Calculated properties

Q: What does r2SCAN+rVV10 give for Zn$_{2}$P$_{2}$S$_{6}$ (zinc hexathiohypodiphosphate) in R$\bar{3}$, no. 148?
A: The main component V$_{zz}$ of the EFG tensor at Zn is -1.08 ×10²¹ V/m², the EFG asymmetry (Zn) is 0.00, the abs(C$_{Q}$) for Zn is 3.20 MHz, the highest ν$_{NQR}$(Zn) is 0.959 MHz, the main component V$_{zz}$ of the EFG tensor at P is -0.99 ×10²¹ V/m² and the EFG asymmetry (P) is 0.00.

Q: What does DFT (r2SCAN) give for BeB$_{12}$C$_{2}$ in R$\bar{3}$m, no. 166?
A: The Pugh's ductility index (B/G) is 1.27, the speed of longitudinal sound waves is 13.9 km/s, the S-wave velocity V$_{S}$ is 8.61 km/s, the average speed of sound is 9.50 km/s, the Debye characteristic temperature is 1450 K and the κ$_{ph}$,min is 4.6 W m-1 K-1.

Task: estimate the r2SCAN+rVV10 result for bayerite (ATH).
Answer: Pugh's ductility index (B/G) 2.34, speed of longitudinal sound waves 6.19 km/s, S-wave velocity V$_{S}$ 3.23 km/s, average speed of sound 3.61 km/s, Debye characteristic temperature 559 K and κ$_{ph}$,min 1.9 W m-1 K-1

Task: estimate the r2SCAN+U result for HfNiTeO$_{6}$ in P$\bar{3}$1c, no. 163.
Answer: abs(C$_{Q}$) for O 6.81 MHz and highest ν$_{NQR}$(O) 1.94 MHz

Q: What does DFT (r2SCAN) give for Sn$_{2}$Pd$_{8}$Sb in Immm, no. 71?
A: The mean imaginary dielectric constant ε₂ due to interband transitions at wavelengths of 800 to 2500 nm is 41.

Q: What does r2SCAN+U give for CrSr$_{2}$SbO$_{6}$ in I4/m, no. 87?
A: The main component V$_{zz}$ of the EFG tensor at Sr is -3.71 ×10²¹ V/m², the EFG asymmetry (Sr) is 0.00, the abs(C$_{Q}$) for Sr is 27.3 MHz, the highest ν$_{NQR}$(Sr) is 4.56 MHz, the main component V$_{zz}$ of the EFG tensor at Cr is 0.56 ×10²¹ V/m² and the EFG asymmetry (Cr) is 0.00.

Task: estimate the r2SCAN+rVV10 result for Na2ReBr6 in R-3.
Answer: average partial charge on sodium by Bader partitioning 0.87 e, average partial charge on rhenium by Bader partitioning 1.49 e and average partial charge on bromine by Bader partitioning -0.54 e

Task: estimate the DFT (r2SCAN) result for Hf$_{2}$CN in P4/mmm, no. 123.
Answer: Hf 5d projected DOS at the Fermi level (states/eV per Hf atom) 0.29, C 2p projected DOS at the Fermi level (states/eV per C atom) 0.12 and N 2p projected DOS at the Fermi level (states/eV per N atom) 0.087

Q: What does DFT (r2SCAN) give for Sn$_{3}$In$_{6}$Ba$_{2}$ in P$\bar{6}$2m, no. 189?
A: The heat of formation is -0.3 eV atom⁻¹.

Task: estimate the DFT (r2SCAN) result for TaCuF$_{6}$ in I4/m, no. 87.
Answer: electron DOS effective mass 35 m_e, CB effective density of states at room temperature 5.1e+21 cm⁻³, splitting between the lowest and second-lowest conduction bands 0.00 eV, hole effective mass m$_{p}$* 6.6 m_e, m$_{h}$* (DOS) 24 m_e and valence band effective density of states N$_{v}$ at room temperature 2.9e+21 cm⁻³

Q: What does DFT (r2SCAN) give for Pd4Ga3Al in R3?
A: The d$_{NN}$(Pd–Al) is 2.54 Å and the d$_{NN}$(Pd–Ga) is 2.55 Å.

Task: estimate the r2SCAN+rVV10 shifted to the HSE06 gap result for C5H9EuN2O8 in C222_1.
Answer: static refractive index n(0) 1.56, optical dielectric constant 2.44, refractive index n (λ = 589 nm) 1.58, zero-frequency electronic birefringence Δn(0) 0.058, birefringence at a wavelength of 589 nm 0.063 and Abbe number V$_{d}$ 32

Task: estimate the DFT (r2SCAN) result for CrSbTe in P2$_{1}$3, no. 198.
Answer: computed direct gap E$_{g}$^dir 0.82 eV and computed energy gap including spin-orbit interaction 0.55 eV

Q: What does r2SCAN+rVV10 give for Rb$_{4}$GeP$_{4}$S$_{12}$ in C2/c, no. 15?
A: The 4p-projected electron count per Rb site in the occupied bands is 6.0, the band center ε_4p − E$_{VBM}$ of occupied Rb states is -9.80 eV, the 4s-projected electron count per Ge site in the occupied bands is 1.2, the band center ε_4s − E$_{VBM}$ of occupied Ge states is -10.32 eV, the 4p-projected electron count per Ge site in the occupied bands is 2.2 and the 3p-projected electron count per P site in the occupied bands is 2.9.

Q: What does r2SCAN+U give for Ce2O3 in P-3m1?
A: The hole eff. mass (c direction) is 17 m_e.

Q: What does DFT (r2SCAN) give for AuIrF6 in P-1?
A: The second-order elastic constant C$_{24}$ is 4.6 GPa, the second-order elastic constant C$_{25}$ is -3.9 GPa, the second-order elastic constant C$_{26}$ is -4.0 GPa, the second-order elastic constant C$_{34}$ is -6.3 GPa, the second-order elastic constant C$_{35}$ is 9.0 GPa and the second-order elastic constant C$_{36}$ is -1.3 GPa.